HSE06@PBE run on diamond (carbon), (110) surface plane, 8.8 Å film with H-terminated surfaces finished: valence band maximum below the vacuum level = 3.65 eV
HSE06+D3(BJ) run on tiemannite (mercuric selenide), (110) surface plane, 19.9-Å-thick slab finished: valence band maximum below the vacuum level = 5.80 eV; vs expt.: HgSe (F-43m): ionisation energy = 5.8 eV (photoelectric threshold)
HSE06@PBE run on CaF2 (Fm-3m), (111) surface, 12.6 Å film finished: valence band maximum below the vacuum level = 9.86 eV; vs expt.: CaF2 (Fm-3m): ionisation energy = 11.96 eV (printed as work function, counted from valence band top)
GGA-PBE run on titania(10-11) slab (#152), 3.9-Å-thick slab finished: valence band maximum below the vacuum level = 7.43 eV; vs expt.: TiO2 (phase not stated): ionisation energy = 7.3 eV
HSE06@PBE run on hexagonal InGaO3 (P63/mmc), (10-10) surface, 5.7 Å film finished: valence band maximum below the vacuum level = 7.58 eV
PBE+D3(BJ) run on Br2InNbP2 (#6), ultrathin sheet, 2 layers thick (remark: doubtful) finished: valence band maximum below the vacuum level = 5.77 eV
r²SCAN run on cadmium germanium arsenide, film, in (110) orientation,, ~8 Å thick, indexed on the ordered crystal's axes, outermost As replaced by P finished: valence band maximum below the vacuum level = 5.33 eV
DFT-LDA run on cubic boron arsenide(110) slab (#216), 11.9-Å-thick slab finished: valence band maximum below the vacuum level = 5.25 eV
HSE06@PBE run on InSbSe3 (#160), ultrathin sheet, 1L (remark: doubtful) finished: valence band maximum below the vacuum level = 5.53 eV
GGA-PBE run on In3Se2S, sheet (remark: doubtful) finished: valence band maximum below the vacuum level = 5.99 eV
DFT-LDA run on K2HgO2 (I4/mmm), (100) surface, 7.8 Å film finished: valence band maximum below the vacuum level = 3.16 eV
HSE06@PBE run on C2SiSn(11-20) slab (#160), 10.0-Å-thick slab finished: valence band maximum below the vacuum level = 5.49 eV